{"formula": "hexagonal BN, one layer thick", "case": "reaction H2O → OH* + H* (dissociative adsorption), simulation cell of area 1.35 nm²", "xc": "rev-vdW-DF2//r2SCAN+rVV10", "remark": "not checked against measurements", "energy change on reactant adsorption (adsorbed minus separated) [eV]": -0.14, "reaction energy relative to the separated reactants [eV]": 1.06}
{"formula": "β-Si3N4(0001) with 6.0 NH2 and 6.0 NH per nm²", "case": "reaction N-H* + V(NMe2)4 → N-V(NMe2)3* + HNMe2 (first ligand exchange), 1.50 nm² cell", "xc": "ωB97M-V//r2SCAN+rVV10", "remark": "not checked against measurements", "energy of adsorption before reaction, with negative values for bound states [eV]": -0.70, "energy of reaction between isolated reactants and isolated products [eV]": -0.20, "reaction energy at the most stable site found, from separated reactants to separated products [eV]": -0.33, "E(adsorbed products) − E(separated reactants), before desorption [eV]": 0.51}